Computed values

- Si on Hf's site near the interface of monoclinic HfO2(001) on amorphous SiO2, 1.3 Å into the monoclinic HfO2 from interface 1, at a site bonded to 7 O: hybrid DFT (HSE06) (remark: one site in one model; a metastable level; this method missed its lab check) vertical level above the valence band of monoclinic HfO$_{2}$, charge +1 to 0 2.80 eV, lattice relaxation energy following the vertical +1 → 0 transition 1.82 eV, total mass-weighted displacement, +1/0 4.2 amu^½ Å